Mn on the Al site in w-aluminium nitride (charge -1, spin 5/2, about C3v symmetry, nucleus: Al with 4 N at 1.84 to 1.91 Å, 3.08 Å from the atom with the most spin, mean of 3 alike) was studied in DD-PBE0 on HSE06 geometries (remark: the isotropic part lacks core polarization), where its isotropic ²⁷Al HFCC equals 1.92 MHz and its b(²⁷Al) = (A_∥ − A_iso)/2 equals 0.59 MHz.